Computed values

SmNd₄Ce₃N₈ (R3̄m, no. 166) by r2SCAN => mean Bader charge (Ce) 1.85 e, mean Bader charge (Nd) 1.77 e, mean Bader charge (Sm) 1.82 e, mean Bader charge (N) -1.80 e